DFT results

Crystal & Space group & Case & Theory & Remark & Result & measured \\
\hline
CaHoPd2 & Fm-3m, cubic & - & DFT (PBEsol) & not the ground state & average Fermi velocity 1.014 10⁵ m/s; spin polarisation of the electronic states near the Fermi level -84.41 %; largest single-site spin moment (m_max) 3.539 Bohr magnetons & - \\
PbSnZnS3 & I4mm, tetragonal & - & DFT (PBE) & doubtful: it includes the strain energy of another functional's geometry & ΔEf -0.44 eV/atom & - \\
baddeleyite-type NbNO & P21/c, monoclinic & +3% [001] uniaxial strain & PET-MAD-S 1.6 (machine-learned potential) & - & strain energy 11.90 meV/atom; uniaxial stress (tension positive) 11.55 GPa & - \\
tellurium & Pm-3m, cubic & 2 GPa & DFT (LDA) & - & calculated band gap Eg 0.00 eV & Te (hexagonal, P3121) at ambient pressure: band gap = 0.33 eV \\
ScYAl2O6 & P4/mmm, tetragonal & - & DFT (r2SCAN) & doubtful: it includes the strain energy of another functional's geometry & ΔEf -3.40 eV/atom & - \\
GeSi7C8 & R3m & - & DFT (PBE) & - & V/N 10.7 Å³ per atom & - \\
Mg2TlGa & F-43m, cubic & - & rSCAN & - & V/N 22.6 Å³ per atom & - \\
W2MoReS8 & Pm, monoclinic & - & PBE+D3(BJ) & - & V/N 17.6 Å³ per atom & - \\